formula, case, theory, remark, relative energy (rutile = 0) [meV per formula unit]
α-PbO2-structured TiO2 with 2 In_Ti and 1 Mo_Ti substitutions in 8 formula units, "stress-free, lowest-energy arrangement identified", r2SCAN+rVV10, this method missed its lab check; these methods wrongly put other TiO2 phases below rutile; the α-PbO2-type cell's phonons weren't tested, -70.2
α-PbO2-structured TiO2 with 2 Ga_Ti and 2 Ta_Ti substitutions in 8 formula units, "stress-free, lowest-energy arrangement identified", r2SCAN+rVV10, this method missed its lab check; these methods wrongly put other TiO2 phases below rutile; the α-PbO2-type cell's phonons weren't tested, -53.5
α-PbO2-type polymorph of TiO2 with 2 substitutional La (Ti site) and 1 O vacancy per 12 TiO2 units, "stress-free, lowest-energy arrangement identified", DFT-PBEsol, the same calculation in r2SCAN+rVV10 missed its lab check; the rutile cell is probably only metastable; the rutile cell is partly reconstructed; the rutile cell can't hold a distortion that may lower it; the α-PbO2-type cell is probably only metastable; the α-PbO2-type cell is partly reconstructed; these methods wrongly put other TiO2 phases below rutile; the α-PbO2-type cell's phonons weren't tested, -69.6
anatase TiO2, stress-free, r2SCAN+rVV10, this method missed its lab check; these methods wrongly put other TiO2 phases below rutile, -4.3
"(Mg, Ta) co-doped anatase TiO2 (2 Mg_Ti + 4 Ta_Ti in 12 f.u.)", "stress-free, lowest-energy arrangement identified", DFT-PBEsol, the same calculation in r2SCAN+rVV10 missed its lab check; these methods wrongly put other TiO2 phases below rutile, -38.6
α-PbO2-type polymorph of TiO2 with 1 substitutional Zr (Ti site) per 16 TiO2 units, fully relaxed, DFT (LDA), the same calculation in r2SCAN+rVV10 missed its lab check; these methods wrongly put other TiO2 phases below rutile; the α-PbO2-type cell's phonons weren't tested, -38.0
α-PbO2-type polymorph of TiO2 with 1 substitutional Ba (Ti site) and 1 O vacancy per 12 TiO2 units, "stress-free, lowest-energy arrangement identified", r2SCAN+rVV10, this method missed its lab check; the rutile cell is probably only metastable; the rutile cell is partly reconstructed; the rutile cell can't hold a distortion that may lower it; the α-PbO2-type cell is probably only metastable; the α-PbO2-type cell is partly reconstructed; these methods wrongly put other TiO2 phases below rutile; the α-PbO2-type cell's phonons weren't tested, -96.8
anatase TiO2 with 7 Ti replaced by Ge in a supercell of 8 formula units, "one special quasirandom structure, stress-free", r2SCAN+rVV10, this method missed its lab check; these methods wrongly put other TiO2 phases below rutile, 242.6
Mg-doped anatase TiO2 with 2 Mg substituting for Ti and 2 oxygen vacancies per 8 formula units, "stress-free, lowest-energy arrangement identified", DFT (LDA), the same calculation in r2SCAN+rVV10 missed its lab check; the rutile cell is probably only metastable; the anatase cell is probably only metastable; the anatase cell is partly reconstructed; these methods wrongly put other TiO2 phases below rutile, -204.4
anatase TiO2 with 2 Ti replaced by Si in a supercell of 8 formula units, "one special quasirandom structure, stress-free", DFT (LDA), the same calculation in r2SCAN+rVV10 missed its lab check; these methods wrongly put other TiO2 phases below rutile, -14.1
TiO2 in the brookite structure with substitution of 4 Zr for Ti per 8 f.u., "one special quasirandom structure, stress-free", r2SCAN+rVV10, this method missed its lab check; the brookite cell is partly reconstructed; these methods wrongly put other TiO2 phases below rutile; the brookite cell's phonons weren't tested, -58.4
anatase-phase TiO2 with 1 Ti replaced by Ba and 2 O replaced by F in a cell of 16 formula units, "stress-free, lowest-energy arrangement identified", r2SCAN+rVV10, this method missed its lab check; the rutile cell is partly reconstructed; the rutile cell can't hold a distortion that may lower it; these methods wrongly put other TiO2 phases below rutile, -111.5